Computed values

[HSE06] Al₄Cs₄AsTe₇ (P1, #1), closely spaced dopants: minimum distance between the two arsenic atoms = 2.657 Å